First-principles data

formula	symmetry	functional	lowest optical phonon frequency at Γ (imaginary shown as negative) [1/cm]
In2AlP2Sb	Imm2	PET-MAD-S 1.6 (machine-learned potential)	54.90